Computed values

Crystal, Case, Functional, Remark, Result
glassy In2O3, "O atom (bonded to 4 In; to 3 In without the defect; 3.94 Å from the defect) at interstitial H (charge -1; as H on metal; nearest metals In at 1.8 Å, In at 1.9 Å, In at 3.2 Å, In at 3.3 Å and In at 3.4 Å)", r2SCAN, such values missed their lab check; a learned potential made the glass; usually not the lowest form at this charge; includes a lasting rearrangement of the glass, NQCC C_Q for ¹⁷O 2.00 MHz; quadrupolar asymmetry parameter ηQ 0.53
low-density non-crystalline InGaZnO4 (mass density 5.53 g/cm³), "O atom (bonded to 2 In, 1 Ga and 1 Zn; 3.94 Å from the defect) at an O vacancy holding two H (charge +2; as one H on metal and a hydroxyl; the missing O was bonded to 2 In and 1 Zn; nearest metals In at 2.1 Å, In at 2.1 Å, Zn at 2.6 Å, Zn at 3.6 Å and Zn at 3.6 Å)", HSE06 on r2SCAN geometries, "such values missed their lab check; a learned potential made the glass; the sign means little, as η is near 1", NQCC C_Q for ¹⁷O -2.75 MHz
a-GaZnO (Ga:Zn = 1:5), "O atom (bonded to 3 Zn; 3.45 Å from the defect) at an O vacancy holding two H (charge +2; as one H on metal and a hydroxyl; the missing O was bonded to 4 Zn; nearest metals Zn at 2.1 Å, Zn at 2.2 Å, Zn at 2.3 Å, Zn at 2.8 Å and Zn at 3.7 Å)", LAK on r2SCAN geometries, such values missed their lab check; a learned potential made the glass, NQCC C_Q for ¹⁷O 2.88 MHz
amorphous Ga2O3, "O atom (bonded to 3 Ga; 2.37 Å from the defect) at an O vacancy holding two H (charge 0; as two H on metals; the missing O was bonded to 4 Ga; nearest metals Ga at 1.8 Å, Ga at 2.1 Å, Ga at 2.2 Å, Ga at 2.3 Å and Ga at 3.2 Å)", LAK on r2SCAN geometries, such values missed their lab check; a learned potential made the glass, NQCC C_Q for ¹⁷O 4.25 MHz
amorphous In-Ga-Zn oxide (In:Ga:Zn = 2:1:2), "O atom (bonded to 2 In, 1 Ga and 1 Zn; 2.83 Å from the defect) at interstitial H (charge +1; as a hydroxyl; nearest metals In at 2.5 Å, Ga at 2.7 Å, In at 2.7 Å, In at 2.9 Å and Ga at 2.9 Å)", LAK on r2SCAN geometries, such values missed their lab check; a learned potential made the glass, NQCC C_Q for ¹⁷O -2.29 MHz
a-InGaO (In:Ga = 1:2), "O atom (bonded to 3 Ga; to 2 In and 2 Ga without the defect; 2.80 Å from the defect) at interstitial H (charge -1; as a hydroxyl; nearest metals Ga at 2.5 Å, In at 2.6 Å, Ga at 2.7 Å, In at 2.7 Å and In at 3.5 Å)", HSE06 on r2SCAN geometries, "such values missed their lab check; a learned potential made the glass; metals trap two of the electrons, and in HSE06 such forms are almost never as stable as charge +1; includes a lasting rearrangement of the glass", NQCC C_Q for ¹⁷O 5.09 MHz
non-crystalline In–Ga–Zn oxide with [In]:[Ga]:[Zn] = 5:1:3, "O atom (neighbours Ga at 1.82 Å (which has 4 O), In at 2.19 Å (6 O), In at 2.21 Å (6 O); 2.72 Å from the defect) at an O vacancy holding one H (charge +1; as H on metal; the missing O was bonded to 2 In and 1 Zn; nearest metals In at 2.1 Å, In at 2.1 Å, Zn at 2.2 Å, In at 3.2 Å and Zn at 3.2 Å)", HSE06 on r2SCAN geometries, such values missed their lab check; a learned potential made the glass, NQCC C_Q for ¹⁷O 3.74 MHz; quadrupolar asymmetry parameter ηQ 0.53
non-crystalline In–Ga–Zn oxide with [In]:[Ga]:[Zn] = 3:1:1, "O atom (bonded to 2 In and 1 Zn at 1.96 to 2.23 Å), pristine structure from quench run 3", r2SCAN with semicore states, "such values missed their lab check; a learned potential made the glass; the sign means little, as η is near 1", NQCC C_Q for ¹⁷O 4.99 MHz
non-crystalline In–Ga–Zn oxide with [In]:[Ga]:[Zn] = 2:2:1, "O atom (bonded to 2 In and 1 Ga; 3.59 Å from the defect) at interstitial H (charge +1; as a hydroxyl; nearest metals Ga at 2.4 Å, Zn at 2.6 Å, In at 2.7 Å, Ga at 2.8 Å and In at 2.9 Å)", r2SCAN, such values missed their lab check; a learned potential made the glass, NQCC C_Q for ¹⁷O 4.97 MHz; quadrupolar asymmetry parameter ηQ 0.74
amorphous In-Ga-Zn oxide (In:Ga:Zn = 4:2:3), "O atom (bonded to 3 In; 2.98 Å from the defect) at an O vacancy (charge 0; the missing O was bonded to 2 In and 1 Ga; nearest metals Ga at 1.6 Å, In at 1.8 Å, In at 1.9 Å, In at 3.1 Å and Ga at 3.3 Å)", LAK on r2SCAN geometries, such values missed their lab check; a learned potential made the glass, NQCC C_Q for ¹⁷O 4.11 MHz
a-InZnO (In:Zn = 5:1), "O atom (bonded to 4 In at 2.11 to 2.26 Å), pristine structure from quench run 2", r2SCAN, "such values missed their lab check; a learned potential made the glass; the sign means little, as η is near 1", NQCC C_Q for ¹⁷O -2.32 MHz; quadrupolar asymmetry parameter ηQ 0.95
amorphous In-Ga-Zn oxide (In:Ga:Zn = 2:1:1), "O atom (bonded to 3 In and 1 Zn; to 2 In and 1 Zn without the defect; 3.45 Å from the defect) at an O vacancy (charge 0; the missing O was bonded to 1 Ga and 2 Zn; nearest metals Ga at 1.6 Å, Zn at 1.6 Å, Zn at 2.8 Å, Zn at 3.0 Å and Zn at 3.3 Å)", HSE06 on r2SCAN geometries, such values missed their lab check; a learned potential made the glass, NQCC C_Q for ¹⁷O -1.53 MHz